CHCCHCHC adsorbed on Cu(111) by rev-vdW-DF2 → smallest bond length between C of the adsorbate and Cu of the surface 1.92 Å, length of the longest C-C bond within the adsorbed species 1.43 Å, d(C–H) in the adsorbate 1.10 Å